First-principles data

A (001) film of TiPd2 (about 9 Å thick, with Au for the outermost Pd) was studied in optB88-vdW, where its work function equals 5.41 eV.
A neutral Se-site vacancy (next to 3 Ge and 3 Sn) in Sn2GeSeTe2 [P3m1, No. 156] (48-atom cell, from the pure elements) was studied in DFT (PBEsol), where its defect formation energy equals 2.25 eV.
Within DFT (PBEsol), Y substituting for Ca in CaCu3O4 [Cmmm] (1 in 4) (remark: doubtful) is found to have a substitution energy of -1.84 eV.
Mg-site Au (site 5 of 7) in AlZrMg14 [Amm2, No. 38] (1 in 28) was studied in DFT (PBEsol), where its density of states within about 0.4 eV of the Fermi level equals 0.455 states/eV per atom.
A (100)-oriented film of Zn5Pd2 (about 13 Å thick, with Li for the outermost Zn) was studied in GAM, where its work function equals 3.36 eV.
Within AM05, Zr substituting for Ta (site 1 of 2) in TaNbAsP [Pc] (1 in 8) (remark: doubtful: it includes the strain energy of another functional's geometry) is found to have a substitution energy of -0.65 eV.
Within DFT (r2SCAN), the (11-20) surface of InGa4NAs4 [R3m] (3.9 Å film) is found to have a surface energy of 0.52 J/m².
Within DD-r2SCANH, MgSiO3 post-perovskite [Cmcm] is found to have a computed widest gap near the Fermi level of 9.083 eV and a computed gap between filled and empty levels of 9.083 eV. Experimentally, MgSiO3 (enstatite, Pbca) has a band gap of 8.8 eV (300 K, normal-incidence specular reflectance).
Within OFR2, Ta8Mo [I4/mmm] is found to have a density of states within about 0.4 eV of the Fermi level of 1.242 states/eV per atom.
Within hybrid DFT (HSE06), a neutral O-site vacancy (next to 4 In) in SnIn4O8 [C2/m, No. 12] (26-atom cell, from the pure elements) (remark: doubtful: it includes the strain energy of another functional's geometry) is found to have a defect formation energy of 3.73 eV.
A neutral Pd-on-Ga antisite in GaPd6Zr [P4/mmm, No. 123] (32-atom cell) was studied in hybrid DFT (HSE06), where its density of states within about 0.4 eV of the Fermi level equals 0.343 states/eV per atom.
Within r2SCAN+D3(BJ)-ATM, an atomically thin sheet of ZrBrCl [P21/m, No. 11] (2 layers) (remark: doubtful) is found to have a mean electron mass of 0.55 electron masses.
Within DFT (r2SCAN), a neutral Se-on-As antisite (site 2 of 2) in Y4BiAs2Se [P2/m] (32-atom cell, from the pure elements) is found to have a defect formation energy of -0.30 eV.
The (0001) surface of Fe2Ir3 [R-3m] (10.6 Å film) was studied in PBEsol+DMFT, where its largest lasting moment of a d shell in the paramagnet equals 2.001 μB and its largest instantaneous moment of a d shell equals 2.503 μB.
HgMgTe2(110) [I-42d, No. 122] (6.8 Å film) was studied in hybrid DFT (HSE06), where its computed smallest direct gap equals 2.243 eV.
W-site Mo (site 3 of 3) in Al2W5C3 [R-3m, No. 166] (1 in 20) was studied in DFT (r2SCAN) (remark: doubtful: the cells may differ in a second way, such as a distortion that only some of them made, so their differences needn't come from the stated change), where its substitution energy equals -0.88 eV.
Zn3Sr2O5 [Immm, No. 71] was studied in HSEsol, where its computed widest gap near the Fermi level equals 1.929 eV and its computed gap between filled and empty levels equals 1.929 eV.
Within DFT (r2SCAN), Sb-site Sn in GaAl3Sb3As [R3m, No. 160] (16.7% Sn) is found to have a computed gap between filled and empty levels of 0.000 eV.
Cu6NiPt5(001) [Immm, No. 71] (5.7 Å film) was studied in DFT (PBEsol), where its surface energy equals 2.07 J/m².
Si-site Al in InCuSiSe4 [I-4, No. 82] (1 in 5) was studied in DFT (r2SCAN), where its computed widest gap near the Fermi level equals 1.477 eV and its computed gap between filled and empty levels equals 0.000 eV.
Within rVV10, an atomically thin sheet of SnVHfS6 [Cm, No. 8] (1 layer) is found to have an ionization potential of 6.19 eV.
The (010) surface of Fr2Tl3I5 [C2/m] (10.1 Å film) was studied in hybrid DFT (HSE06), where its computed smallest direct gap equals 3.699 eV.
Within revPBE0, Hg-site Cd in CrHgF6 [R-3, No. 148] (1 in 4) (remark: doubtful) is found to have a computed widest gap near the Fermi level of 3.628 eV.
Within hybrid DFT (HSE06), ZnHg5S6 [P3m1, No. 156] is found to have a computed widest gap near the Fermi level of 0.637 eV and a computed gap between filled and empty levels of 0.637 eV.